DFT results

* Langmuir–Hinshelwood step cyclo[CCH(O)CHCH2CHCH](a) + O(a) → cyclo[CCH(O)CHCHCHCH](a) + OH(a) over Ir(211): rev-vdW-DF2 (remark: not checked against measurements) ΔE_rxn (species adsorbed separately) -0.10 eV
* Si(100)-(2×1) with H-Si-Si-H surface dimers (one H per dimer atom), reaction GeH4 → GeH3* + H* (opening one of the surface's Si-Si bonds), 1.18 nm² of surface per supercell: HSE06-D3(BJ)//r2SCAN+rVV10 (remark: not checked against measurements) reaction energy before product desorption, relative to the separated reactants -0.41 eV
* the reaction Ti(NH2)I* → Ti(NH2)* + I* on N/Ti-terminated TiN(100): RPBE//rev-vdW-DF2 (remark: this method puts whole depositions too far uphill) ΔE_rxn (species adsorbed separately) 1.32 eV
* loss of the CH3NC(CH3)NCH2 ligand from Ru(CH3NC(CH3)NCH2)* to the Ru(0001) surface, leaving Ru*: optB88-vdW//rev-vdW-DF2 (remark: this method puts whole depositions too far uphill) ΔE_rxn (species adsorbed separately) -0.25 eV
* SiO2(101) surface (α-cristobalite) bearing 4.9 OH/nm² as single silanols, reaction O-Hf(C5H5)(NMe2)2* → O-Hf(C5H5)(NMeCH2)* + HNMe2 (hydrogen transfer between ligands; following O-H* + HfCp(NMe2)3 → O-Hf(C5H5)(NMe2)2* + HNMe2; the grafted Hf is bonded to one O of the surface), slab model with a 1.63 nm² lateral cell: HSE06-D3(BJ)//r2SCAN+rVV10 (remark: not checked against measurements) ΔE_r at the best site identified, products at infinite separation 1.83 eV, E_rxn, adsorbed final state, no desorption 0.69 eV
* cyclo[C(CHCH2)CHCHCHCH]* → cyclo[C(CCH2)CHCHCHCH]* + H* on Ru/Si-terminated CsCl-type RuSi(110): RPBE//rev-vdW-DF2 (remark: not checked against measurements) ΔE_rxn (species adsorbed separately) 0.70 eV
* clean TiC(100) surface, reaction HfCl4 → HfCl3* + Cl* at a full inhibitor layer of butanethiol (bound by BuSH → C4H9S* + H*; 2.5 per nm²), 1.21 nm² of surface per supercell: rev-vdW-DF2//r2SCAN+rVV10 (remark: not checked against measurements) reaction energy before product desorption, relative to the separated reactants -1.66 eV
* bare Cu(111), reaction [C4H10N]* + HfCl4 → Cl* + [C4H10N]HfCl3 at a full inhibitor layer of butylamine (bound by BuNH2 → C4H10N* + ½ H2; 6.1 per nm²), less one molecule per cell,, 1.48 nm² cell: rev-vdW-DF2//r2SCAN+rVV10 (remark: not checked against measurements) reaction energy before product desorption, relative to the separated reactants -0.88 eV, ΔE, separated reactants → separated products -0.22 eV
* splitting of CF3CO* into co-products CF3* and CO* on the (111) face of rhodium: r2SCAN+rVV10//rev-vdW-DF2 (remark: not checked against measurements; the slab's lower magnetic state isn't used) ΔE_rxn (species adsorbed separately) -0.92 eV
* bare W(110), reaction MoCl5 → MoCl4* + Cl* at a full inhibitor layer of hexafluoroacetylacetone (enol) (bound by Hhfac → C5HO2F6* + ½ H2; 2.0 per nm²), less one molecule per cell,, 1.48 nm² cell: rev-vdW-DF2//r2SCAN+rVV10 (remark: not checked against measurements) reaction energy before product desorption, relative to the separated reactants -5.71 eV
* hydroxylated monoclinic ZrO2(-111) with 4.5 bridging OH nm⁻², reaction Ru(tmm)(CO)3 → Ru(tmm)(CO)2* + CO (Ru(tmm)(CO)3 = tricarbonyl(trimethylenemethane)ruthenium) at a full inhibitor layer of aniline (bound by aniline + OH* → C6H6N* + H2O; 2.3 per nm²), less one molecule per cell,, 1.33 nm² of surface per supercell: ωB97M-V//r2SCAN+rVV10 (remark: not checked against measurements) reaction energy before product desorption, relative to the separated reactants -0.07 eV, ΔE, separated reactants → separated products -0.14 eV
* the reaction Ir(CH2CHCH2)(CH2CCH2)* → Ir(CH2CHCH2)* + CH2CCH2* on Si-terminated IrSi(011) (axes b < a < c): r2SCAN+rVV10//rev-vdW-DF2 (remark: this method puts whole depositions too far uphill) ΔE_rxn (species adsorbed separately) 0.24 eV
* SiBr2I2(ads) → SiBrI2(ads) + Br(ads) on Si-terminated tetragonal MoSi2(112): rev-vdW-DF2 (remark: not checked against measurements; an adsorbate has partly split) ΔE_rxn (species adsorbed separately) -0.48 eV
* the reaction SiHOH* → SiOH* + H* on Si-terminated Mo5Si3(110): rev-vdW-DF2 (remark: not checked against measurements) ΔE_rxn (species adsorbed separately) -0.30 eV
* H-covered Si(001)-2×1, with its top layer of Ge, reaction H* + H* → H2(g) (recombinative desorption) with one atom from each of two neighbouring top atoms that aren't dimerised (GeH-H and GeH-H), slab model with a 2.36 nm² lateral cell: r2SCAN+rVV10 (remark: not checked against measurements) ΔE_rxn (separated products) -0.06 eV, E_rxn, adsorbed final state, no desorption -0.09 eV, energy required to desorb the gaseous product 0.03 eV
* amorphous MoO3 with 4.1 OH per nm² (a model of molybdenum's native oxide), reaction butanal → C4H7O* + H* (by C-H scission), 1.46 nm² cell: r2SCAN+rVV10 (remark: not checked against measurements; one patch of a glass that a learned potential made) reaction energy before product desorption, relative to the separated reactants -0.65 eV